Calculated properties

Within one-shot HSE06 on r2SCAN+rVV10 orbitals and geometries, a free-standing (101) slab of polar orthorhombic (Pca21) ZrO2 with 8 cation layers (bulk P along [001], H2O surface density of 1 per 37 Å² on each of the two faces) (remark: not checked against measurements; it may have no barrier to the lower form; sensitive to the arrangement of H; only metastable; the k-mesh can miss a band edge) is found to have an electron affinity (from the bulk band edge, polarization's positive face) of 1.21 eV and an electron affinity (from the bulk band edge, polarization's negative face) of 3.23 eV.
a free-standing (110) slab of polar orthorhombic (Pca21) Hf0.5Zr0.5O2 with 7 cation layers (bare faces, alternately stacked Hf and Zr planes, polar direction parallel to c) was studied in HSE06 on r2SCAN+rVV10 geometries (remark: not checked against measurements; the k-mesh can miss a band edge), where its electron affinity (from the bulk band edge, face with the higher vacuum level) equals 1.25 eV and its electron affinity (from the bulk band edge, face with the lower vacuum level) equals 1.10 eV.
a theta-Al2O3 (010) slab model (space group C2/m, 9 cation layers, no substrate) (clean slab, indexed to a 11.8 × 2.9 × 5.6 Å bulk cell) was studied in one-shot HSE06 on r2SCAN+rVV10 orbitals and geometries (remark: not checked against measurements; the k-mesh can miss a band edge), where its electron affinity (from the bulk band edge, mean of both faces) equals 1.84 eV.
Within r2SCAN+rVV10, a free-standing (001) slab of polar orthorhombic (Pca21) HfO2 with 4 cation layers (c-axis polarization, 26 Å² cell, 2 H2O added to each surface, 1 H⁺ relocated from the positively poled to the negatively poled surface) (remark: not checked against measurements; sensitive to the arrangement of H; the k-mesh can miss a band edge) is found to have an electron affinity (from the bulk band edge, polarization's positive face) of 1.08 eV and an electron affinity (from the bulk band edge, polarization's negative face) of 0.52 eV.
an unsupported (100) nanosheet of 6 cation layers taken from the Pbcn polymorph of TiO2 (isostructural with α-PbO2) (clean slab, indexed to a 4.5 × 5.5 × 4.9 Å bulk cell) was studied in one-shot HSE06 on r2SCAN+rVV10 orbitals and geometries (remark: not checked against measurements; one-shot gaps come out too wide in this compound; the k-mesh can miss a band edge), where its electron affinity (from the bulk band edge, mean of both faces) equals 4.24 eV.
a free-standing (100) film of 8 cation layers cut from body-centred tetragonal (P42/mnm) ZnO (clean slab, indexed to a 5.5 × 5.5 × 3.3 Å bulk cell) was studied in r2SCAN+rVV10 (remark: not checked against measurements; the k-mesh can miss a band edge), where its electron affinity (from the bulk band edge, mean of both faces) equals 4.92 eV.
a freestanding Ga2O3 membrane with (001) faces and 8 cation layers, taken from the β polymorph (C2/m) (clean slab, indexed to a 12.2 × 3.0 × 5.8 Å bulk cell) was studied in r2SCAN+rVV10 (remark: not checked against measurements; the k-mesh can miss a band edge), where its electron affinity (from the bulk band edge, mean of both faces) equals 6.76 eV.
Within one-shot HSE06 on r2SCAN+rVV10 orbitals and geometries, a free-standing fluorite-type CeO2 (Fm-3m) nanosheet with (110) faces and 8 cation layers (surface oxygen replaced by fluorine (2 F per O), 1 O exchanged per side per 42 Å²) (remark: not checked against measurements; one-shot gaps come out too wide in this compound; the k-mesh can miss a band edge) is found to have an electron affinity (mean of both faces) of 3.91 eV and a calculated band gap (counting any surface states) of 4.36 eV.
Within one-shot HSE06 on r2SCAN+rVV10 orbitals and geometries, an unsupported MgO(110) film (NaCl structure, Fm-3m, 10 cation layers) (in-plane lattice: relaxed, reference area: as cut, surfaces: bare) (remark: not checked against measurements; the k-mesh can miss a band edge) is found to have an electron affinity (from the bulk band edge, mean of both faces) of -0.03 eV.